According to DFT-r2SCAN, InNi2Sm2 [Cmmm] has an average volume per atom of 21.2 Å^3/atom.
According to a learned potential, on slabs that it relaxed and DFT didn't, Hf7In2N8 [P-3m1] has an average surface energy of the equilibrium crystal shape from slabs relaxed with a machine-learned potential rather than DFT of 0.88 J/m², a relative area of the predominant {hkl} family on the equilibrium crystal shape (ECS), from MLIP-optimized slabs without DFT reoptimization of 70 %, a flatness of the Wulff polyhedron based on surface slabs relaxed only with a machine-learned force field of 4.57, an elongation of the Wulff construction from slabs optimized with a machine learning interatomic potential but not with DFT of 1 and a Wulff particle sphericity Ψ (surface slabs relaxed by a machine-learning force field, not DFT) of 0.62.
At the DFT-r2SCAN level, a (1 1 1)-oriented surface of half-Heusler AuMgSn shows a surface formation energy of 0.85 J/m².
According to DFT-HSE06, Al17H3P18 [Cm] has a theoretical energy band gap of 2.49 eV.